Calculated properties

With BEEF-vdW, we obtain for HfTiS2Se2 [C2/m] a density of states within about 0.4 eV of the Fermi level of 0.350 states/eV per atom.
With GGA-PBEsol, we obtain for Zn(Pd) (site 2 of 2) in PdCa2 [P31m] (1 out of 9) a density of states within about 0.4 eV of the Fermi level of 0.522 states/eV per atom.
Calculations on Co2Ti5 [C2/c] with DFT-LDA (remark: doubtful: the average over energy may be far from the value at the Fermi level itself, and can even change the other way) yield a density of states within about 0.4 eV of the Fermi level of 1.094 states/eV per atom.
With GGA-PBEsol, we obtain for neutral V(Pt) (site 3 of 5) in SnPt12Mn3 [P4/mmm] (32-atom simulation cell) a density of states within about 0.4 eV of the Fermi level of 0.788 states/eV per atom, a spin polarisation near the Fermi level of 31.88 %, a net spin moment of the cell of 24.8 μB and a largest spin moment on one atom of 3.813 μB.
Calculations on IrAg2Zn8 [Immm] with GGA-PBEsol yield a density of states within about 0.4 eV of the Fermi level of 0.256 states/eV per atom.
Calculations on neutral N(i) in NiRh2Mg [I-4m2] (32-atom simulation cell) with HSE06 hybrid DFT (remark: doubtful: the average over energy may be far from the value at the Fermi level itself, and can even change the other way) yield a density of states within about 0.4 eV of the Fermi level of 0.655 states/eV per atom.
Calculations on a neutral Pt-on-In antisite (next to 12 Pt) in Pt11In5 [P2/m] (32-atom cell) with r2SCAN+SOC yield a density of states within about 0.4 eV of the Fermi level of 0.552 states/eV per atom.
With r2SCAN meta-GGA, we obtain for Sc substituting for Hf (site 1 of 2) in Hf4NbC5 [C2/m] (1 in 12) a density of states within about 0.4 eV of the Fermi level of 0.197 states/eV per atom.